Computed values

DD-RSH-CAM predicts that an As substitutional on Al in zinc-blende AlP has a shortest As–P bond length, q = +2 of 2.35 Å, an off-center displacement of As (charge state +2) of 0.02 Å, a shortest As–P bond length, q = +1 of 2.40 Å and an off-center displacement of As (charge state +1) of 0.03 Å.